Relaxed structures from a DFT study of Cu on Zn's site next to S on O's site in ZnO (P63mc)

They can include metastable forms, forms that only their symmetry keeps from distorting, and reference structures, such as a clean host or a free molecule. Many lattices were held, and may come from another functional. Learned potentials proposed many of the starting structures, and made any amorphous part.

A supercell with the defect (1 Cu, 69 O, 1 S and 69 Zn atoms, charge +1, net moment 2 μB), relaxed in HSE06:
140
Lattice="0 11.2078 -5.2115 8.0885 -8.4059 -5.2115 -8.0885 -8.4059 -5.2115" pbc="T T T"
O -0.033 -9.401 -13.669
O -0.045 -3.649 -13.653
Zn -0.209 -7.598 -12.965
Zn -1.617 -4.669 -13.027
Zn 1.609 -4.396 -12.962
Zn -3.228 -1.882 -13.037
Zn -0.022 -1.789 -13.012
Zn 3.26 -1.795 -13.016
O -0.005 -13.051 -11.062
O -1.616 -10.269 -11.056
O 1.623 -10.265 -11.054
O -3.236 -7.467 -11.053
O -1.603 -4.677 -11.052
O -3.214 -1.881 -11.058
O -4.853 0.868 -11.107
O -0.016 -7.484 -11.031
O 3.26 -7.484 -11.033
O 1.622 -4.639 -11.028
O 0.01 -1.858 -11.039
O 3.247 -1.853 -11.042
O -1.623 0.93 -11.046
O 1.629 0.933 -11.044
O 4.89 0.945 -11.045
Cu -6.382 1.92 -10.829
Zn 1.622 -6.535 -10.453
Zn -0.042 -14.897 -10.412
Zn -1.628 -12.133 -10.424
Zn 1.614 -12.132 -10.424
Zn 0.003 -9.36 -10.403
Zn -1.63 -6.532 -10.402
Zn -3.228 -3.75 -10.433
Zn -0.015 -3.72 -10.399
Zn 3.257 -3.716 -10.402
Zn -4.836 -0.992 -10.416
Zn -1.612 -0.937 -10.413
Zn 1.626 -0.928 -10.404
Zn 4.865 -0.922 -10.415
Zn -3.229 1.854 -10.419
Zn 0.008 1.865 -10.429
Zn 3.248 1.869 -10.43
Zn 6.493 1.89 -10.421
S -6.457 1.881 -8.591
O -3.227 -9.327 -8.452
O -4.847 -6.525 -8.454
O 1.616 -6.542 -8.473
O -3.219 -3.772 -8.456
O 6.455 -3.755 -8.467
O -6.472 -3.735 -8.455
O -3.161 1.863 -8.452
O 0.025 1.874 -8.452
O 3.217 1.876 -8.454
O 6.408 1.867 -8.453
O -4.822 4.75 -8.45
O -1.625 4.671 -8.45
O 1.615 4.67 -8.454
O 4.855 4.663 -8.45
O -1.64 -12.111 -8.45
O 1.62 -12.125 -8.445
O 0.006 -9.341 -8.435
O 3.243 -9.34 -8.434
O -1.62 -6.552 -8.433
O 4.849 -6.542 -8.443
O -0.002 -3.739 -8.429
O 3.235 -3.736 -8.433
O -4.804 -1.014 -8.446
O -1.601 -0.945 -8.435
O 1.621 -0.935 -8.427
O 4.844 -0.937 -8.438
Zn -4.812 -10.314 -7.913
Zn -1.616 -10.256 -7.812
Zn 1.625 -10.262 -7.806
Zn 4.866 -10.254 -7.812
Zn -3.243 -7.468 -7.815
Zn 0.008 -7.472 -7.821
Zn 3.228 -7.468 -7.824
Zn -4.854 -4.657 -7.825
Zn -1.608 -4.69 -7.808
Zn 1.618 -4.682 -7.829
Zn 4.849 -4.681 -7.817
Zn -6.469 -1.871 -7.817
Zn -3.183 -1.93 -7.808
Zn 0.015 -1.877 -7.799
Zn 3.232 -1.873 -7.803
Zn 6.435 -1.914 -7.819
Zn -4.627 0.792 -7.755
Zn -1.554 0.922 -7.817
Zn 1.622 0.934 -7.811
Zn 4.799 0.93 -7.817
Zn -3.243 3.737 -7.824
Zn -0.003 3.742 -7.834
Zn 3.231 3.741 -7.828
Zn -1.616 6.534 -7.827
Zn 1.621 6.527 -7.826
O -6.53 -7.437 -5.894
O 1.612 -4.684 -5.851
O -0.004 3.749 -5.855
O 0.078 9.383 -5.883
O -3.277 -7.492 -5.831
O -0.013 -7.478 -5.843
O 3.232 -7.474 -5.847
O 6.474 -7.467 -5.839
O -4.863 -4.669 -5.845
O -1.627 -4.686 -5.833
O 4.859 -4.677 -5.843
O -3.229 -1.876 -5.835
O 0.005 -1.874 -5.815
O 3.238 -1.873 -5.82
O -1.618 0.934 -5.843
O 1.616 0.937 -5.826
O -3.237 3.744 -5.848
O 3.236 3.742 -5.848
O 1.623 6.54 -5.845
O -1.598 6.569 -5.845
Zn -1.634 -6.556 -5.216
Zn -4.866 -6.519 -5.208
Zn 1.61 -6.549 -5.219
Zn 4.842 -6.542 -5.214
Zn -0.003 -3.757 -5.226
Zn 3.231 -3.758 -5.238
Zn -3.237 -3.744 -5.209
Zn -4.847 -0.955 -5.191
Zn -1.62 -0.93 -5.219
Zn 1.623 -0.931 -5.217
Zn 4.861 -0.927 -5.224
Zn -3.216 1.886 -5.199
Zn -0.008 1.886 -5.235
Zn 3.24 1.88 -5.225
Zn -1.616 4.687 -5.232
Zn 1.615 4.665 -5.22
Zn 0.025 7.475 -5.216
O 3.238 -3.766 -3.256
O -0.021 1.891 -3.256
O -3.211 -3.706 -3.235
O 0.006 -3.742 -3.239
O -1.608 -0.917 -3.235
O 1.638 -0.922 -3.207
Zn -0.006 -1.876 -2.696
Zn 1.604 0.988 -2.699
Zn -1.619 0.948 -2.607
Zn -0.006 3.755 -2.616
